initially bare Si(100), with buckled dimers (p(2×2)), then modified (added Br: 13.5 per nm²), recoil ejection of SiBr3 from the surface, kick along the outward normal to the group SiBr3 as a whole, which has 1 Si-Si bond to the surface and whose Si lies 2.04 Å below the highest atom, 1.18 nm² cell at 0 K, one trajectory after a recoil of 2.562 eV, the departing fragment being the kicked atoms with any ligands that hung on them, less any that have broken away by r2SCAN molecular dynamics → retarding force on the leaving fragment at 739.12 fs 0.65 eV/Å
(100)-oriented Si0.5Ge0.5 (2×1 reconstruction, starting termination of one H per dimer atom, subsequent HF uptake of 2.4 nm⁻²), recoil ejection of F from the surface, kick along the outward normal to the F atom, which has 1 F-Si bond to the surface and is outermost, 1.22 nm² cell at 0 K, one trajectory after a recoil of 5.374 eV, the departing fragment being the kicked atoms with any ligands that hung on them, less any that have broken away by r2SCAN molecular dynamics (remark: may be off, as the trajectory didn't conserve energy well) → retarding force on the leaving fragment at 7.6 fs 3.82 eV/Å, retarding force on the leaving fragment at 16.44 fs 4.02 eV/Å, retarding force on the leaving fragment at 32.94 fs 4.35 eV/Å, retarding force on the leaving fragment at 112.44 fs 3.13 eV/Å
hydroxylated monoclinic HfO2(001), with 7.6 bridging OH per nm², then modified (OH replaced by F: 5.7 per nm²), recoil ejection of Hf from the surface, kick along the outward normal to the Hf atom, which has 4 Hf-O and 2 Hf-F bonds to the surface and lies 1.16 Å below the highest atom, 1.06 nm² cell at 0 K, one trajectory after a recoil of 21.52 eV, the departing fragment being the kicked atoms with any ligands that hung on them, less any that have broken away by r2SCAN molecular dynamics (remark: may be off, as the trajectory didn't conserve energy well) → retarding force on the leaving fragment at 110.8 fs -0.44 eV/Å, retarding force on the leaving fragment at 136.04 fs 1.76 eV/Å, retarding force on the leaving fragment at 166 fs -7.09 eV/Å, retarding force on the leaving fragment at 191.5 fs 3.07 eV/Å, retarding force on the leaving fragment at 221.5 fs -1.96 eV/Å, retarding force on the leaving fragment at 253 fs -1.77 eV/Å
O/Al(111) at a coverage of 7.3 atoms/nm², recoil ejection of AlO from the surface, AlO incl. shared ligands, outward surface-normal recoil of 11.66 eV (one trajectory), 8 Al-Al, 1 Al-O, 2 O-Al surface bonds, Al 0.70 Å below the top atom, 0.83 nm² cell, 0 K, fragment: kicked atoms plus attached ligands, detached ones removed by r2SCAN molecular dynamics → retarding force on the leaving fragment at 72.67 fs 3.01 eV/Å, retarding force on the leaving fragment at 96.2 fs -1.20 eV/Å, retarding force on the leaving fragment at 123.93 fs 1.56 eV/Å, retarding force on the leaving fragment at 159.97 fs 2.41 eV/Å
initially bare amorphous InGaZnO4, then modified (O replaced by 2 F: 7.7 per nm²), recoil ejection of InF from the surface, kick along the outward normal to the group InF as a whole with ligands that it shared with its neighbours, which has 2 In-O, 3 In-F and 1 F-Zn bonds to the surface and whose In lies 1.78 Å below the highest atom, 1.16 nm² cell at 0 K, one trajectory after a recoil of 9.486 eV, the departing fragment being the kicked atoms with any ligands that hung on them, less any that have broken away by r2SCAN molecular dynamics (remark: may be off, as the trajectory didn't conserve energy well; a learned potential made the glass) → retarding force on the leaving fragment at 157.57 fs 2.23 eV/Å, retarding force on the leaving fragment at 214.37 fs 0.53 eV/Å, retarding force on the leaving fragment at 289.99 fs 1.09 eV/Å